Simulation summary

When gaseous HfCl3(OPh) (name: trichloro(phenoxo)hafnium) is calculated with ωB97X-D3(BJ), the net Hirshfeld charge on the Hf atom is 0.72 e, the net charge on each Cl atom from Hirshfeld population analysis is -0.19 e and the Hirshfeld charge on the phenoxo ligand is -0.15 e.

When gaseous Hf(SH)3⁺ (singlet, cation of: tris(sulfanyl)hafnium) is calculated with ωB97X-D3(BJ), the net Hirshfeld charge on the Hf atom is 0.90 e and the q_Hirshfeld per SH ligand is 0.03 e.

When gaseous HfCp(OMe)3⁻ (doublet, anion of: (cyclopentadienyl)trimethoxohafnium) is calculated with ωB97X-D3(BJ) (remark: the ion is at best metastable), the net Hirshfeld charge on the Hf atom is 0.53 e, the Hirshfeld charge of the cyclopentadienyl ligand is -0.40 e, the minimum Hirshfeld charge of any OMe ligand is -0.39 e, the highest Hirshfeld charge on a methoxy ligand is -0.36 e, the Hirshfeld spin density on Hf is 0.71 and the Hirshfeld α − β electron population of the cyclopentadienyl ligand is 0.17.

We ran ωB97X-D3(BJ) on gaseous Hf(NH2)(NMe2)2⁺ (singlet, cation of: amidobis(dimethylamido)hafnium) and found that its net Hirshfeld charge on the Hf atom is 1.01 e, its Hirshfeld charge of the amido ligand is -0.09 e and its charge per NMe2 ligand (Hirshfeld) is 0.04 e.

We ran ωB97X-D3(BJ) on gaseous HfF3(NH2)⁻ (doublet, anion of: amidotrifluorohafnium) and found that its net Hirshfeld charge on the Hf atom is 0.37 e, its net charge on each F atom from Hirshfeld population analysis is -0.36 e, its Hirshfeld charge of the amido ligand is -0.29 e, its Hirshfeld spin density on Hf is 0.92, its min. Hirshfeld spin on one F atom is 0.01 and its most positive spin population of an individual fluorine atom from Hirshfeld analysis is 0.02.

When gaseous HfOBr2⁺ (doublet, cation of: dibromooxohafnium) is calculated with ωB97X-D3(BJ), the net Hirshfeld charge on the Hf atom is 1.06 e, the net Hirshfeld charge on the O atom is -0.14 e, the net charge on each Br atom from Hirshfeld population analysis is 0.04 e, the Hirshfeld spin density on Hf is 0.01, the Hirshfeld spin density on O is 0.90 and the Hirshfeld spin population on each Br atom is 0.04.

When gaseous HfCl2(NH2) (name: amidodichlorohafnium) is calculated with ωB97X-D3(BJ), the net Hirshfeld charge on the Hf atom is 0.58 e, the net charge on each Cl atom from Hirshfeld population analysis is -0.22 e, the Hirshfeld charge of the amido ligand is -0.13 e, the Hirshfeld spin density on Hf is 0.95, the Hirshfeld spin population on each Cl atom is 0.02 and the Hirshfeld spin population on the NH2 ligand is 0.01.

When gaseous Hf(NH2)3⁺ (singlet, cation of: triamidohafnium) is calculated with ωB97X-D3(BJ), the net Hirshfeld charge on the Hf atom is 1.15 e and the Hirshfeld partial charge of each amido group is -0.05 e.

When gaseous Hf(NCO)3⁻ (singlet, anion of: tris(isocyanato)hafnium) is calculated with ωB97X-D3(BJ), the net Hirshfeld charge on the Hf atom is 0.33 e and the Hirshfeld charge on each isocyanato ligand is -0.44 e.

When gaseous HfCl3(OH)⁺ (doublet, cation of: trichloro(hydroxo)hafnium) is calculated with ωB97X-D3(BJ), the net Hirshfeld charge on the Hf atom is 0.94 e, the minimum Hirshfeld atomic charge q(Cl) is -0.08 e, the maximum Hirshfeld partial charge among the Cl atoms is 0.11 e, the OH group charge (Hirshfeld) is -0.07 e, the Hirshfeld spin density on Hf is 0.00 and the min. Hirshfeld spin on one Cl atom is 0.00.

We ran ωB97X-D3(BJ) on gaseous HfOBr (name: bromooxohafnium) and found that its net Hirshfeld charge on the Hf atom is 0.69 e, its net Hirshfeld charge on the O atom is -0.48 e, its net Hirshfeld charge on the Br atom is -0.20 e, its Hirshfeld spin density on Hf is 0.96, its Hirshfeld spin density on O is 0.00 and its Hirshfeld spin density on Br is 0.03.

When gaseous HfF4(C2H4)⁺ (doublet, in loosely held pieces, cation of: (ethylene)tetrafluorohafnium) is calculated with ωB97X-D3(BJ), the net Hirshfeld charge on the Hf atom is 1.13 e, the minimum Hirshfeld atomic charge q(F) is -0.24 e, the maximum Hirshfeld partial charge among the F atoms is -0.19 e, the Hirshfeld spin density on Hf is 0.01, the min. Hirshfeld spin on one F atom is 0.00 and the most positive spin population of an individual fluorine atom from Hirshfeld analysis is 0.08.